- monoclinic hafnium oxide [P2_1/c], Al_Hf–Mg_Hf complex: r2SCAN (remark: the host may rearrange around Al_Hf–Mg_Hf(-1)) complex binding energy for (Al_Hf-Mg_Hf)[-] from Al_Hf[-] + Mg_Hf[0] (energy cost of separating the pair) 1.07 eV